Calculated properties

tetragonal Sr₂ZrRuO₆ (space group #123) (uniaxial [001] strain of -0.5%) was studied in DFT (PBEsol) (remark: doubtful), where its density of states within about 0.2 eV of the Fermi level equals 0.425 states/eV per atom, its largest spin moment on one atom equals 0.326 μB and its energy relative to the unstrained cell equals 0.347 meV/atom.
tetragonal Ba₂TiVO₆ (space group #123) was studied in rSCAN, where its density of states within about 0.2 eV of the Fermi level equals 0.209 states/eV per atom, its spin polarisation near the Fermi level equals 99.96 % and its largest spin moment on one atom equals 0.985 μB.
Within DFT (PBEsol), delta-Ni₂Al₃ is found to have a density of states within about 0.2 eV of the Fermi level of 0.271 states/eV per atom, a Drude plasma energy (mean over directions) of 5.399 eV, a Drude plasma energy (in the basal plane) of 5.779 eV, a Drude plasma energy (along c) of 4.546 eV, a resistivity times mean free path, ρλ (mean over directions) of 13.31 10⁻¹⁶ Ω m² and a resistivity times mean free path, ρλ (in the basal plane) of 11.70 10⁻¹⁶ Ω m².
BiPd (space group P63/mmc) (+2.4% uniaxial strain along [1-100]) was studied in DFT (r2SCAN), where its density of states within about 0.2 eV of the Fermi level equals 0.460 states/eV per atom and its mean Fermi velocity equals 8.871 10⁵ m/s.